Calculated properties

At the r²SCAN level, P diffusion along the Σ5 (001) twist grain boundary in fcc Ir (remark: this method missed its lab check) shows a total activation energy for diffusion along [310] of 2.04 eV, a total activation energy for diffusion along [-130] of 2.02 eV, a minimum activation energy over directions, referenced to bulk diffusion of -0.11 eV and an activation enthalpy of s·δ·D_gb relative to volume diffusion, lowest-energy direction of -1.73 eV.

At the PBEsol level, the band of the Al-O stretch of OH bonded to two Al (one mode per cell) at the reacting site after the step O-H* + RuCp2 → O-Ru(C5H5)* + CpH on hydroxylated α-Al2O3(0001), with 15.3 bridging OH per nm² (1.4 nm² cell) (remark: the product may have lower forms) shows an average interatomic distance in the bonds that stretch of 1.835 angstrom.